Simulation summary

Compound	System	Theory	Remark	Reaction energy for dissociation at 0 K [eV]
neutral loss of Cl from rearranged gaseous WHCl5⁺ yielding the fragment ion WHCl4⁺	-	ωB97M-V//ωB97X-D3(BJ)	not checked against measurements	3.04
gas-phase dissociation ZnCl2(OH2)⁻ (in loosely held pieces) → ZnCl(OH2)⁻ (as loosely held pieces) + Cl	-	ωB97M-V//ωB97X-D3(BJ)	not checked against measurements	3.37
the gas-phase dissociation Fe(iPr-amd)⁻ → Fe⁻ + iPr-amd	iPr-amd: N,N'-diisopropylacetamidinato	ωB97M-V//ωB97X-D3(BJ)	not checked against measurements	3.11
gas-phase dissociation AcOEt⁺ → CH3CH2OCO⁺ + CH3	parent molecule: ethyl acetate	ωB97M-V//ωB97X-D3(BJ)	not checked against measurements	1.09
the gas-phase dissociation AlMe(O2CH)⁻ (rearranged) → AlMe + O2CH⁻	-	ωB97M-V//ωB97X-D3(BJ)	not checked against measurements	1.81
Ir(CO)(PF3)⁺ → Ir(CO)⁺ + PF3 (gas phase)	-	ωB97M-V//ωB97X-D3(BJ)	not checked against measurements; includes a large, rough spin-orbit shift	2.07
gas-phase dissociation RuCp(dmpd)⁻ (rearranged) → Ru(dmpd)⁻ + Cp	dmpd: 2,4-dimethylpentadienyl	ωB97M-V//ωB97X-D3(BJ)	not checked against measurements; the ion is at best metastable	4.38
the gas-phase dissociation GaCl3(py)⁻ → GaCl2(py)⁻ (as loosely held pieces) + Cl	py: pyridine	ωB97M-V//ωB97X-D3(BJ)	not checked against measurements	3.39
the gas-phase dissociation nacnac⁺ (rearranged) → CH3NC(CH3)CHC(CH3)N + CH3⁺	parent molecule: the neutral radical of the N,N'-dimethyl-2,4-pentanediiminato ligand	ωB97M-V//ωB97X-D3(BJ)	not checked against measurements	8.37
the gas-phase dissociation WO2(OMe)2⁺ → WO(OMe)2 + O⁺	-	ωB97M-V//ωB97X-D3(BJ)	not checked against measurements	10.50
gas-phase dissociation Ti(SiH3)(OMe)3⁻ → Ti(SiH3)(OMe)2⁻ + OCH3	-	ωB97M-V//ωB97X-D3(BJ)	not checked against measurements	4.28
TeOF2⁺ → TeOF⁺ + F (gas phase)	-	ωB97M-V//ωB97X-D3(BJ)	not checked against measurements	2.53
the gas-phase dissociation Mo(NtBu)(NMe2)2⁺ → Mo(NtBu)(NMe2)⁺ + NMe2	-	ωB97M-V//ωB97X-D3(BJ)	not checked against measurements; a ground state's spin is unsure	3.74
the gas-phase dissociation TaF5(PH3)⁻ → TaF4(PH3)⁻ (as loosely held pieces) + F	-	ωB97M-V//ωB97X-D3(BJ)	not checked against measurements	5.32
gas-phase dissociation Zr(SiMe3)Cl3⁻ → Zr(SiMe3)Cl2⁻ + Cl	-	ωB97M-V//ωB97X-D3(BJ)	not checked against measurements	5.26
unimolecular decomposition AsFBr2⁻ → Br⁻ + AsFBr in vacuum	-	ωB97M-V//ωB97X-D3(BJ)	not checked against measurements	1.21
the gas-phase dissociation MoO2(OiPr)⁻ → MoO(OiPr)⁻ + O	-	ωB97M-V//ωB97X-D3(BJ)	not checked against measurements	7.05
gas-phase dissociation Si(O)MeF⁺ → SiOF + CH3⁺	-	ωB97M-V//ωB97X-D3(BJ)	not checked against measurements	3.14
the gas-phase dissociation IrO2Br2⁺ → IrO2Br + Br⁺	-	ωB97M-V//ωB97X-D3(BJ)	not checked against measurements; unsure, as CCSD(T) disagrees	2.85
gas-phase dissociation MoEtCl4⁺ (rearranged) → MoEtCl3 + Cl⁺	-	ωB97M-V//ωB97X-D3(BJ)	not checked against measurements	7.33
gas-phase dissociation BCl(NMe2)⁻ → B(NMe2) + Cl⁻	-	ωB97M-V//ωB97X-D3(BJ)	not checked against measurements	0.71
the gas-phase dissociation CHClBr2⁻ (in loosely held pieces) → CHClBr + Br⁻	-	ωB97M-V//ωB97X-D3(BJ)	not checked against measurements	0.49
gas-phase dissociation CuCp(NMe3)⁻ (in loosely held pieces) → CuCp⁻ + NMe3	-	ωB97M-V//ωB97X-D3(BJ)	not checked against measurements; a structure keeps a stray imaginary mode; the ion is at best metastable; a dipole-bound anion wouldn't show in this basis	0.20
GeF3(OH)⁺ → GeF3⁺ + OH (gas phase)	-	ωB97M-V//ωB97X-D3(BJ)	not checked against measurements	1.90
the gas-phase dissociation MoO2HCl⁻ → Mo(O)HCl⁻ + O	-	ωB97M-V//ωB97X-D3(BJ)	not checked against measurements; unsure, as CCSD(T) disagrees	6.82
gas-phase dissociation InH(OtBu)⁻ → InH + OtBu⁻	-	ωB97M-V//ωB97X-D3(BJ)	not checked against measurements	1.99
unimolecular decomposition MoCl3(NH2)⁻ → Cl⁻ + MoCl2(NH2) in vacuum	-	ωB97M-V//ωB97X-D3(BJ)	not checked against measurements	2.23
SiCl3(NiPr2)⁻(g) → SiCl3⁻(g) + NiPr2(g)	-	ωB97M-V//ωB97X-D3(BJ)	not checked against measurements	1.28
gas-phase unimolecular decomposition of the VF4 cation to VF3 + F⁺	-	ωB97M-V//ωB97X-D3(BJ)	not checked against measurements	11.23
gas-phase dissociation GaCl(NMe2)2⁻ → Ga(NMe2)2 + Cl⁻	-	ωB97M-V//ωB97X-D3(BJ)	not checked against measurements	1.61
gas-phase dissociation Te(NH2)(NEtMe)⁺ → Te(NH2)⁺ + NEtMe	-	ωB97M-V//ωB97X-D3(BJ)	not checked against measurements; a ground state's spin is unsure; the ion is at best metastable	2.80
gas-phase dissociation CoCl2(py)⁺ → CoCl(py) + Cl⁺	py: pyridine	ωB97M-V//ωB97X-D3(BJ)	not checked against measurements	7.85